Simulation summary

Sn3Au3Sr (space group Pmmn)
functional: DFT (PBEsol)
average DOS within approximately ±0.4 eV of the Fermi level: 0.341 states/eV per atom